First-principles data

At the PBEsol+DMFT level, a (11-20) film of RuCu (about 8 Å thick, with Ir for the outermost Ru) shows a largest lasting magnetic moment of any d shell in the paramagnetic regime of 0.361 μ_B and a maximum instantaneous local moment of a d shell of 1.594 μ_B.
At the r2SCAN+D3(BJ) level, S6 Se2 Sn3 Ta1 (Pm) shows an atomic volume of 23.5 Å³ per atom.
According to PET-MAD-S 1.6 (machine-learned potential), Pb8Se3Te2S3 (P2/m) (remark: doubtful: the cell and its end members may not have kept one structure) has a mixing energy relative to Pb₈Se₃Te₅ and Pb₈Se₃S₅ in the P2/m structure of 34.69 meV/atom.
At the r2SCAN+SOC level, Cd_Sb in Ag1 Au5 Sb1 (P4/mmm) (1 in every 4 substituted) shows a DOS within ~0.4 eV of EF of 0.343 states/eV per atom.
According to BEEF-vdW, Pb_Ti in N4 Ta2 Ti1 Zr1 (Pmm2) (1 in every 4 substituted) has a DOS within ~0.4 eV of EF of 0.373 states/eV per atom.
At the r2SCAN level, C1 N3 Zr4(110) surface (P4/mmm) (9.2 Å slab) shows a specific surface energy of 1.57 J/m².
According to r2SCAN, Ir1 Ni4(110) surface (I4/m) (11.9 Å slab) (remark: doubtful: it includes the strain energy of another functional's geometry) has a specific surface energy of 2.54 J/m².
According to r2SCAN, Cu_Al in AlAs (aluminum arsenide) (1 in every 16 substituted) (remark: doubtful: the moment doesn't fit the electron count, so bands are partly filled on this k-mesh) has a computed widest DOS gap near the Fermi level EF of 1.458 eV and a computed gap between the highest occupied and lowest unoccupied levels of 0.000 eV. When undoped AlAs (F-43m) is measured, the band gap is 2.16 eV (approximate).
According to r2SCAN, Pb_Al (site 3 of 4) in Al1 Ga1 P2 (P3m1) (1 in every 16 substituted) (remark: doubtful: the moment doesn't fit the electron count, so bands are partly filled on this k-mesh) has a net spin magnetisation per cell of 0.556 μ_B and a maximum spin magnetic moment on a single atom of 0.069 μ_B.
According to r2SCAN+SOC, neutral V_Sn (next to 5 S and 1 Te) in a sheet of S3 Sn2 Te1 (36-atom simulation cell, with respect to the elemental phases) (remark: doubtful: it includes the strain energy of another functional's geometry) has a ΔEf of 2.34 eV.
At the PBEsol level, C4 Hf2 Si1 Zr1 (P3m1) shows a directionally averaged hole effective mass (harmonic mean) of 0.927 mₑ, a G_VRH of 50.81 GPa, a Young's modulus (Voigt–Reuss–Hill average) of 138.1 GPa, a C11 of 243.2 GPa and a C12 of 126.2 GPa.
According to MACE-MPA-0 (machine-learned potential), Cs3 O4 Pt1(100) surface (I4/mmm) (13.5 Å slab) has a specific surface energy of 0.38 J/m².